First-principles data

* wurtzite ZnO (P6_3mc, hexagonal), O-site vacancy complexed with a S atom occupying an O lattice site, spin magnetic moments of 1 and 0 μB in charge states +1 and 0, respectively: HISS (remark: one charge is never the lowest (negative U); such values missed their lab check) relaxation energy (charge +1, from the geometry of charge 0) 1.19 eV, Huang Rhys factor (charge +1, from the geometry of charge 0) 65, effective phonon energy (charge +1, along the +1/0 configuration coordinate) 16 meV, relaxation energy (charge 0, from the geometry of charge +1) 1.20 eV, Huang Rhys factor (charge 0, from the geometry of charge +1) 51, effective phonon energy (charge 0, along the +1/0 configuration coordinate) 20 meV
* alpha-Al2O3 (R-3c), C on Al's site next to Mg on Al's site, charge +1, spin 1/2, about C1 symmetry, nucleus: Al with 6 O at 1.82 to 1.99 Å, 1.82 Å from the atom with the most spin: r2SCAN on HSE06 geometries (remark: the isotropic part lacks core polarization) isotropic ²⁷Al hyperfine coupling a -26.1 MHz, axial ²⁷Al hyperfine coupling b (A∥ = a + 2b) 1.12 MHz
* lone W adatom on the Ru-alloyed Al(111) surface, with Ru in 25% of top-layer sites: transition-state theory on r2SCAN+rVV10 (remark: not checked against measurements; the adatom is metastable, as it's lower once it enters or rearranges the surface; the adatom is partly embedded, or the surface buckles under it; functionals disagree on its spin; the added element's arrangement is assumed) rate per path of hopping in the easiest direction (25 °C) 2.6e-32 s⁻¹, rate per path of hopping in the easiest direction (100 °C) 2.2e-23 s⁻¹, rate per path of hopping in the easiest direction (250 °C) 3.1e-13 s⁻¹, rate per path of hopping in the easiest direction (400 °C) 1.3e-07 s⁻¹
* NiCl2* dissociation to NiCl* and Cl* on the Al/Ni-terminated NiAl(110) surface at a preadsorbed CH3 coverage of 7.5 nm⁻², A = 0.94 nm²: rev-vdW-DF2 (remark: this method missed its lab check on clean surfaces' barriers; the layer rearranges into a higher form than its reference, and a lower one may exist; the layer has a lower arrangement that the search missed; the saddle has no imaginary mode on a rigid slab; the barrier may be too low, as DFT didn't follow the whole path) activation barrier from the adsorbed reactant 0.56 eV